Calculated properties

formula & method & remark & shortest interatomic distance to Zr at the equilibrium adsorption site (lowest in energy) [angstrom] & perpendicular height over the clean surface's highest atom, in the most favorable site [angstrom] & magnitude of the Hirshfeld atomic spin population N↑ − N↓ of the adatom at the minimum-energy site [μB] \\
\hline
Co/Zr(0001) (single adatom) & PBEsol & the adatom is metastable, as it's lower once it enters or rearranges the surface; functionals disagree on its spin & 2.41 & 1.58 & 0.00 \\